DFT results

Calculations on an O atom (bonded to 1 In and 3 Zn; 2.59 Å from the defect) at interstitial H (charge -1; as H on metal; nearest metals In at 1.8 Å, Zn at 2.2 Å, Zn at 2.5 Å, In at 2.7 Å and In at 3.0 Å) in a-InZnO (In:Zn = 2:1) with DFT (r2SCAN) (remark: not checked against measurements; a learned potential made the glass; usually not the lowest form at this charge; includes a lasting rearrangement of the glass; without the cell's charged background, about 0.2 eV higher per unit of positive charge; with the core hole its sign may differ) yield an initial-state O 1s binding-energy shift (relative to its element's mean in the defect-free film) of 0.00 eV and an initial-state O 1s binding-energy shift (relative to the same atom without the defect) of 0.03 eV.